Formula & Space group & Case & Theory & Remark & Result \\
\hline
amorphous oxide with a metal composition of In:Ga:Zn = 2:2:1 & - & In atom (bonded to 5 O; to 6 O without the defect; 3.27 Å from the defect) at interstitial H (charge +1; as a hydroxyl; nearest metals In at 2.7 Å, Zn at 2.9 Å, In at 3.0 Å, Zn at 3.0 Å and In at 3.0 Å) & DFT (r2SCAN) & such values missed their lab check, which had only other elements; a learned potential made the glass; includes a lasting rearrangement of the glass & ¹¹⁵In quadrupolar coupling constant C_Q 121 MHz; EFG tensor asymmetry 0.32 \\
zinc-blende indium(III) phosphide & F-43m, cubic & defect pair of a missing phosphorus atom and substitutional magnesium on the indium site, ground-state structure at each charge state q & DFT (r2SCAN) & - & lowest diagonal component of the elastic dipole tensor in its principal axes, for charge state +2 and a Fermi level at the valence band edge (positive if it swells the crystal) 7.8 eV; middle of the three eigenvalues of the elastic dipole P, charge state q = +2, Fermi level pinned at the VBM, P > 0 for expansion 9.9 eV; largest elastic dipole eigenvalue at charge +2, Fermi energy at the valence-band maximum (positive if the lattice expands) 9.9 eV \\
α-cristobalite SiO2(101) slab bearing 4.9 single silanols (≡Si-OH) per square nanometer of surface & - & band of the rock of CH3 bonded to Si (the 3rd highest in wavenumber of 3 such; one mode per cell) at the reacting site before the step O-SiMe3* + [AlMe2(OiPr)]2 → O-Al2Me3(OiPr)2* + SiMe4 (earlier: SiMe3(NMe2) binds at O-H and loses NMe2 as HNMe2), cell area 1.6 nm² & rev-vdW-DF2 & such values missed their lab check in r2SCAN+rVV10; less sure, as it couples to atoms that were held & vibrational frequency in the harmonic approximation 659 cm-1 \\
amorphous oxide with a metal composition of In:Ga:Zn = 1:3:6 & - & O atom (bonded to 1 Ga and 2 Zn; 2.90 Å from the defect) at an O vacancy (charge 0; the missing O was bonded to 1 Ga and 3 Zn; nearest metals Zn at 1.4 Å, Ga at 1.6 Å, Zn at 2.4 Å, Zn at 2.6 Å and Zn at 3.3 Å) & LAK on r2SCAN geometries & such values missed their lab check; a learned potential made the glass; includes a lasting rearrangement of the glass & oxygen-17 quadrupolar coupling C_Q 5.31 MHz \\
Ti-O bond breaking by F⁻(aq) in TiO2 modeled as a TiF3-OTi(OH)3 cluster & - & 3 additional explicit H₂O, etchant at 1 mol L⁻¹, path starting with binding of the new group at the metal center & r2SCAN-D4/SMD//B3LYP-D4 & this method missed its lab check; includes the metal's uptake of water; the metal may hold too few waters; forms with a further bridge, which can be much lower, were left out & complexation free energy at 25 °C (reactant complex minus separated reactants) -48.5 kJ mol⁻¹; ΔG‡(TS1) vs. separated reactants (Ti–F formation + H transfer, 25 °C) -27.7 kJ mol⁻¹ \\
hydroxyl-covered monoclinic HfO2(-111) with OH densities of 2.3 nm⁻² (terminal) and 2.3 nm⁻² (bridging) & - & surface Hf atom (bonded to 6 O and H; 1.6 Å below the adsorbate-free surface's top heavy atom) beside the adsorbed product of the step O-SiH2(NEt2)* + H2O → O-SiH2(OH)* + HNEt2 (earlier: SiH2(NEt2)2 binds at O-H and loses NEt2 as HNEt2), 0.76 nm⁻² coverage & r2SCAN+rVV10 & the product may have lower forms & shortest Hf–O bond length 2.01 Å; d_max(Hf–O) 2.21 Å; r(Hf-H) 2.04 Å \\
bare (100)-oriented TiC surface & - & ordered monolayer of the thiol C4H10S (R-SH → RS* + ½ H2, R = butyl), 1-molecule cell, 5.36 molecules/nm² & BEEF-vdW on rev-vdW-DF2 geometries & this kind of calculation missed its lab check; such changes were mostly too negative & work function difference (coated minus uncoated) -2.00 eV \\
AlN(10-10), with one NH2 on each top Al and one H on each top N & - & band of the bend of NH bonded to Al and Hf (mixed with the Al-N stretch of NH2 bonded to Al; the lower in wavenumber of 2 such; one mode per cell) at the reacting site after the step N-H* + HfCl4 → N-HfCl3* + HCl, 0.9 nm² cell & r2SCAN+rVV10 & noisy force constants; the product may have lower forms & participation of the named motion in the band 46 % \\
ZrSSe (S-Zr-Se from the bottom) on SnSe2 bilayer midway between AbC AcB and AbC BaC stacking & - & anion positions in capital letters, lowest plane first, strained to remove the lattice mismatch & optB86b-vdW & not checked against measurements; sensitive to the choice of valence shells & total energy minus that of the AbC AcB-stacked structure 6.80 meV per unit cell; vertical separation between the closest atomic planes of neighboring layers 3.118 Å \\
vacancy-compensated, anion-doped Pca2₁ HfO2 with N on 3.12% of anion sites and 1.56% of O sites empty & - & (001) film at -2% biaxial strain, Hf32O61N2 cell, lowest unconstrained path found for polarization reversal in 32 formula units & DFT (LDA) & not checked against measurements; the path passes a structure below both polar states & ΔEsw (switching barrier) 41.9 meV per formula unit \\
CH4(ads) → CH3(ads) + H(ads) over CH3-precovered (7.7 per nm²) Al/Co-terminated CoAl(110) & - & surface cell area 0.91 nm² & rev-vdW-DF2 & this method missed its lab check on clean surfaces' barriers; the barrier may be too high, as the path starts above the reactants' lowest state; the program warned about an electronic state & barrier height from the adsorbed reactant to the transition state 1.38 eV; ETS − E(gas-phase reactant) 1.23 eV; ΔEa,app (covered − clean), with gas-phase reference states 0.76 eV \\
bare (10-10)-oriented GaN surface & - & ordered monolayer of the thiol C6H5F9S (R-SH → RS* + H*, R = 1H,1H,2H,2H-perfluorohexyl, H* on a surface anion), 1-molecule cell, 3.04 molecules/nm² & optB88-vdW on rev-vdW-DF2 geometries & not checked against measurements & reaction energy per molecule relative to the uncoated surface and gas-phase molecules (negative = favorable) -3.45 eV \\
short-circuited capacitor of (001)-oriented monoclinic Hf0.5Zr0.5O2 (space group P21/c) with (110)-oriented platinum electrodes & - & 8 cation planes thick, ordered alloy, clamped to the polar phase's lattice, twofold axis a along the polar phase's long axis, fcc Pt strained to fit the film, abrupt single-domain model & r2SCAN+rVV10 & not checked against measurements; the electrode is strained by up to 5.7%; an electrode reconstructed & magnitude of the normal component of the electric field within the film 0.0 MV/cm \\
the reaction NH3* → NH2* + H* on Ru(10-15) precovered with 2.4 Me-amd per nm² & - & 1.69 nm² cell, Me-amd: N,N'-dimethylacetamidinate & harmonic transition-state theory on optB88-vdW//rev-vdW-DF2 & the same calculation in rev-vdW-DF2 missed its lab check on clean surfaces' barriers; any barrier to entering the layer is left out & log10(reaction probability per collision from the gas) at 300 °C, site blocking by the layer ignored -3.7 \\
anatase TiO2 co-doped with 1 Gd and 1 Ta on Ti sites per 16 formula units & - & most favorable arrangement found, P1 symmetry, no external stress, a ≤ b in the ideal anatase frame & DFT (LDA) & the same calculation in PBEsol on the r2SCAN+rVV10 structure missed its lab check & high-frequency dielectric constant along a 6.51; ε∞ along b 6.44; c-axis electronic dielectric constant 5.89 \\
hydroxylated β-Ga2O3(010), with 5.8 terminal OH and 5.8 bridging OH per nm² & - & reaction O-H* + Sn(iPr)(NMe2)3 → O-Sn(iPr)(NMe2)2* + HNMe2 (first ligand exchange), 1.37 nm² cell & r2SCAN+rVV10 & not checked against measurements & adsorption energy prior to reaction, negative for binding -1.46 eV; reaction energy from separated reactants to separated products -1.37 eV; reaction energy for the lowest-energy site found, between separated reactants and separated products -1.57 eV; pre-desorption reaction energy, from separated reactants to adsorbed products -1.84 eV; desorption energy of the gas-phase product 0.47 eV \\